Formula  Symmetry  System  Method  Remark  Work function [eV]
AgPdSr2 (110) surface  Fm-3m, No. 225  13.2 Å film  r²SCAN  -  2.49
hexagonal B2Mg (10-11) surface  -  12.7 Å film  HSEsol  -  3.48
MgAgCu2  I4/mmm  (100) surface, 3.8 Å film  SCAN+rVV10  -  4.05
Al4CuTi5 (101) surface  P4/mmm, No. 123  8.3 Å film  HSE06  -  3.63
AlAu2Zn2  -  (010)-cut slab, about 14 Å thick (on the ordered crystal's own axes), with Pd for the outermost Au  SG4  doubtful: the cells may differ in a second way, such as a distortion that only some of them made, so their differences needn't come from the stated change  4.36
Cs2Rh2NiS4  Fmmm  (110) surface, 5.1 Å film  GGA-PBEsol  -  3.01
Fe2Sb3 (10-11) surface  R-3c, No. 167  10.4 Å film  GGA-PBEsol  -  4.53
LaPb (001) surface  I41/amd, No. 141  5.5 Å film  GGA-PBEsol  -  2.72
MoPt5V4 (101) surface  P4/mmm, No. 123  10.6 Å film  AM05  -  4.25
AsO4Pd (110) surface  I41md, No. 109  6.9 Å film  GGA-PBEsol  -  7.12
TiPo  P63/mmc  (10-10) surface, 9.7 Å film  HSE06  -  3.83
InS2Te (11-20) surface  R-3m, No. 166  5.7 Å film  LDA  -  4.55
Pd5Se2Sn  I4/mmm, No. 139  isolated sheet, 1 layer  r²SCAN+D3(BJ)  -  5.01
Fe5Ga (100) surface  C2/m, No. 12  10.4 Å film  r²SCAN  -  3.94
NbRu2Ta2W (100) surface  Cmmm, No. 65  8.9 Å film  r²SCAN+rVV10  -  4.72
Zr8N2O3  C2/m  (110) surface, 16.4 Å film  vdW-DF-cx  -  2.55
Cu4Ni5 (001) surface  I4/mmm, No. 139  5.2 Å film  HSE06  doubtful: the cells may be in different spin or electronic states, so their differences needn't come from the stated change  4.23
La2O2Sb (101) surface  I4/mmm, No. 139  11.5 Å film  r²SCAN  doubtful  1.95
La4In3  R-3  (11-20) surface, 14.6 Å film  LDA  -  2.95
Nb2VSi2  P4/mbm  (101) surface, 12.4 Å film  GGA-PBEsol  -  4.03
Hf2MgPt4Zn (10-10) surface  R-3m, No. 166  6.5 Å film  LDA  -  4.24
Ba2CaSr (110) surface  P4mm, No. 99  10.1 Å film  r²SCAN+D3(BJ)-ATM+SOC  -  2.46
Ti2GaN  -  (11-20) film, about 9 Å thick (on the ordered crystal's own axes), with Hf for the outermost Ti  HSE06  doubtful  3.31
Fe4Pd4Ni5  -  (100) film, about 9 Å thick (on the ordered crystal's own axes)  HISS  doubtful: the cells may be in different spin or electronic states, so their differences needn't come from the stated change  4.21
Au2RhY (100) surface  I4/mmm, No. 139  8.0 Å film  r²SCAN+SOC  -  3.92
Hf2Se6Ta  -  neutral vacancy on the selenium sublattice (next to 3 Hf) in a sheet, 27-atom cell  HSE06  doubtful  4.98
AlCu8 (110) surface  I4/mmm, No. 139  10.8 Å film  HSE06  -  4.22
AuNiPdSn2 (11-20) surface  P3m1, No. 156  4.4 Å film  GGA-PBEsol  -  4.67
BaMg5Pt2 (010) surface  Immm, No. 71  4.1 Å film  GGA-PBEsol  -  3.11
Al4Ni3Pt (100) surface  I4/mmm, No. 139  8.2 Å film  GGA-PBEsol  -  4.80
Au2Y3Zn  -  (110)-cut slab, about 13 Å thick, with Cu for the outermost Au  r²SCAN  -  3.37
InScZn (11-20) surface  P63mc, No. 186  6.7 Å film  GGA-PBEsol  -  4.35